Hf2Nb3 (space group #139) by r2SCAN, from the optical spectrum → plasma energy of the free electrons 5.99 eV
MgCuAl (space group #62), wavelength: 633, thickness: 10 by r2SCAN, from the optical spectrum → plasma energy of the free electrons 6.05 eV
Li2Mg2In (space group #160) by r2SCAN, from the optical spectrum → plasma energy of the free electrons 5.61 eV
Mg2PtSb (space group #216) by r2SCAN, from the optical spectrum → plasma energy of the free electrons 5.47 eV
Ca3CuCd5 (space group #164), wavelength: 300, thickness: 10 by PBEsol, from the optical spectrum → plasma energy of the free electrons 5.45 eV
CsNb9S18 (space group #187), wavelength: 555, thickness: 200 by PBEsol, from the optical spectrum → plasma energy of the free electrons 1.50 eV
LiMgHg5 (space group #123), wavelength: 250, thickness: 10 by PBEsol, from the optical spectrum → plasma energy of the free electrons 7.01 eV
BaCu4As2 (space group #65) by r2SCAN+rVV10, from the optical spectrum → plasma energy of the free electrons 4.43 eV